First-principles data

DFT-PBEsol gives CdHg$_2$ZnS$_4$ (space group P3m1) (remark: without LO-TO splitting) a highest optical phonon frequency at Γ of 317 1/cm.